Computed values

compound	symmetry	theory	isotropic Eliashberg Tc [K]
Ba₂AlSi₃	P6̄m2, #187	isotropic Eliashberg theory in PBEsol	6.7
Y₂PI₂	R3̄m, #166	isotropic Eliashberg theory in PBEsol	0.0
NbGa₃	I4/mmm, #139	isotropic Eliashberg theory in PBEsol	0.0
dibarium nitride	R3̄m, #166	isotropic Eliashberg theory in PBEsol	1.6
LiTiRuGe	F4̄3m, #216	isotropic Eliashberg theory in PBEsol	12.5
IrPtP	F4̄3m, #216	isotropic Eliashberg theory in PBEsol	5.2
Ca₃Au₅	P6̄2m, #189	isotropic Eliashberg theory in PBEsol	0.0
RhBe₅	F4̄3m, #216	isotropic Eliashberg theory in r²SCAN	1.7
La₃Th₂	R3̄m, #166	isotropic Eliashberg theory in PBEsol	8.6
Rh₃PtP₂	P4̄m2, #115	isotropic Eliashberg theory in PBEsol	0.0
TaNb₆Bi	Pm3̄, #200	isotropic Eliashberg theory in PBEsol	0.1
Li₂AgSi₂	I4₁/amd, #141	isotropic Eliashberg theory in PBEsol	0.0
Sc₃AlO	Pm3̄m, #221	isotropic Eliashberg theory in PBEsol	0.0